Simulation summary

Compound  Symmetry  Case  Functional  Remark  Result
MgHfPt$_2$Sb$_2$  Fdd2, no. 43  point defect $\mathrm{Hf_{Pt}}^{0}$, 24-atom supercell  HSE06  -  calculated gap between filled and empty levels 0.023 eV
(110) ZnHfN$_2$ surface  I$\bar{4}$2d, no. 122  slab thickness = 6.6 Å  HSE06  -  mean distance to the nearest neighbour 1.987 Å; distance between the film's outermost nuclei 5.160 Å; shortest distance between two atoms 1.925 Å
Si  Ia-3  neutral O interstitial, 32-atom cell, from the pure elements  PBEsol  doubtful  formation energy -3.07 eV
CmAs  -  (001) slab, approx. 12 Å thick, with Er on the outermost Cm sites  PBEsol+U  -  net magnetic moment 2.44 μB/atom
Mn$_8$Ge  I4/mmm, no. 139  -  r2SCAN  -  density of states within about 0.4 eV of the Fermi level 1.104 states/eV per atom
Ca3GeN3  R-3  neutral Ca vacancy, 28-atom cell, from the pure elements  r2SCAN  -  formation energy 3.54 eV
YbMgGe  Pnma, no. 62  -  r2SCAN  doubtful  formation energy -0.66 eV/atom
TaAg$_2$Cu  P4/mmm, no. 123  -  N12  -  volume 15.8 Å³/atom
LiBa$_2$CuP$_2$  P$\bar{6}$m2, no. 187  point defect $\mathrm{Cd_{Li}}$, 1/4 substitution  LDA  -  calculated gap between filled and empty levels 0.000 eV
(010) LaCoC surface  P2$_1$/c, no. 14  slab thickness = 6.2 Å  r2SCAN  -  calculated smallest direct gap 0.284 eV
(11$\bar{2}$0) Co$_2$Pd$_3$Ni surface  P3m1, no. 156  slab thickness = 7.9 Å  HSE06  -  calculated band gap 0.00 eV
cubic AgRa2ReS6  No. 225  -  HSE06  -  calculated band gap 0.00 eV
Ag$_4$In  I4/m, no. 87  -  LDA+SOC  doubtful: it includes the strain energy of another functional's geometry  formation energy -0.03 eV/atom
Y$_2$Rh$_3$Sn$_5$  P2$_1$, no. 4  -  r2SCAN  -  lattice constant a 4.410 Å; lattice constant b 7.229 Å; lattice constant c 13.37 Å
(100) Ta$_2$Mo$_9$ surface  P$\bar{1}$, no. 2  slab thickness = 15.5 Å  MVS  -  density of states within about 0.2 eV of the Fermi level 0.720 states/eV per atom
TiNiCu2  P21/m  -  PBEsol  without LO-TO splitting  highest zone-center phonon frequency 288 cm-1
(001) HfNb$_2$Sb surface  Cmcm, no. 63  slab thickness = 3.6 Å  HSE06  doubtful: it includes the strain energy of another functional's geometry  surface energy 2.00 J/m2
V$_2$Pd$_3$  I4/mmm, no. 139  -  MACE-MPA-0 (machine-learned potential)  -  formation energy -0.22 eV/atom
La2FeZnC  P4/mmm  Ni substituting for Zn, 1 in 6  r2SCAN  -  spin polarisation near the Fermi level -14.24 %; largest spin moment on one atom 1.584 μB
VPd$_3$Au$_{12}$  P4/mmm, no. 123  point defect $\mathrm{Cu_{Pd}}$ (site 2 of 2), 1/6 substitution  PBEsol  -  density of states within about 0.4 eV of the Fermi level 0.529 states/eV per atom; spin polarisation near the Fermi level 28.14 %; net spin moment of the cell 5.719 μB; largest spin moment on one atom 2.349 μB
In4Ga2P3Sb3  P1  neutral Ga vacancy (next to 3 P and 1 Sb), 36-atom cell  r2SCAN  -  density of states within about 0.4 eV of the Fermi level 0.123 states/eV per atom
V4GaGe  P4/mmm  Sn substituting for Ge, 1 in 4  LDA  -  density of states within about 0.4 eV of the Fermi level 0.802 states/eV per atom
ordered Ga$_{0.25}$Al$_{0.75}$As$_{0.5}$Sb$_{0.25}$P$_{0.25}$  Pm, no. 6  -  PBEsol  doubtful  hole mass (harmonic mean over directions) 0.345 m_e
(110) In$_5$AlAs$_3$Sb$_3$ surface  Amm2, no. 38  slab thickness = 8.2 Å  r2SCAN  doubtful: it includes the strain energy of another functional's geometry  surface energy 0.33 J/m2